DFT results

With PBEsol on HSE06 geometries, we obtain for a zirconium–silicon defect pair (ZrAl–SiAl) in α-alumina (charge +1, spin 1/2, about C1 symmetry, nucleus: Al with 6 O at 1.84 to 1.98 Å, 3.66 Å from the atom with the most spin) (remark: this charge is never the stable one; the sign means little, as η is near 1) a ²⁷Al nuclear quadrupole coupling constant (NQCC) of -2.47 MHz.